Calculations on Pb5SnSe6 (P4/mmm) with DFT (r2SCAN) yield a formation energy of -0.63 eV/atom.